DFT results

compound	space group	functional	effective mass of electrons [mₑ]
Al2Ga3BP6	Pmm2	PBEsol+D3	0.36
CuCNO	P63mc	WC	0.72